DFT results

When Fe$_5$Sb$_4$ (iron antimonide) (P6$_3$/mmc) is calculated with GGA-PBE, the theoretical band-gap energy is 0.00 eV. We ran r²SCAN on NiCrBO$_4$ (Pnma) and found that its mass density is 4.92 g cm⁻³, its ΔE vs. competing phases is 17 meV/atom and its cohesive energy is 5.82 eV per atom. When CsFeO$_2$ (cesium iron oxide) (Ima2) is calculated with a learned potential, the ΔE from this crystal to the lowest-energy alternative found by structure search (both optimized with a machine-learned interatomic potential) is -4 meV/atom. We ran r²SCAN+rVV10 on K3P7S19 (P1) and found that its min ω$_{opt}$(Γ) is 37 cm^-1 and its ω$_{max}$(Γ) without LO-TO splitting is 715 cm^-1. We ran r²SCAN on Sr$_2$Mg(BO$_3$)$_2$ (C2/m) and found that its compression modulus is 109 GPa. We ran evGW0 on NaMgSb (P4/nmm) and found that its theoretical band-gap energy is 2.16 eV. We ran r²SCAN+U on CoMn$_2$F$_6$ (cobalt manganese fluoride) (Immm) and found that its maximum local moment m$_{max}$ is 4.39 μ_B, its magnetization is 0.81 T and its lowest energy among non-FM spin configurations, referenced to FM is -13 meV per magnetic atom. When CsAuTiTeSe$_2$ (Cmcm) is calculated with r²SCAN+rVV10 (remark: the magnetic order is undecided), the magnetic moment per atom is 0.00 μ_B/atom. As measured, PbB6O10 (phase not stated) has a formation enthalpy of -1003 kcal/mol (polycrystal, 298 K, solution calorimetry). When PbB$_6$O$_{10}$ (C2) is calculated with r²SCAN, the E$_{form}$ is -2.39 eV per atom. When URe3B2 (P6/mmm) is calculated with r²SCAN, the volume per atom is 13.6 Å³/atom. When AgCu$_3$Cl$_4$ (silver copper chloride) (C2/m) is calculated with r²SCAN, the magnetic moment per atom is 0.00 μ_B/atom. We ran r²SCAN on SrMn2Ge2 (I4/mmm) and found that its magnetic moment per atom is 0.00 μ_B/atom. We ran r²SCAN+U on Cs2U3Ge2O13 (R-3m) and found that its E$_{form}$ is -2.76 eV per atom. As measured, GaF3 (R-3c) has a formation enthalpy of -278 kcal/mol, or -3.01 eV/atom (single crystal, 298 K). We ran r²SCAN+U on GaF$_3$ (gallium fluoride) (I4/mcm) and found that its E$_{form}$ is -2.90 eV per atom. We ran GGA-PBE on CaBe2GeSi (P4/nmm) and found that its shear modulus μ is 60 GPa and its modulus of elasticity is 142 GPa. When ThPaPt$_2$P$_2$ (thorium protactinium platinum phosphide) (P-6m2) is calculated with r²SCAN, the ΔE vs. competing phases is -3 meV/atom and the DOS at the Fermi level is 0.74 per eV per atom.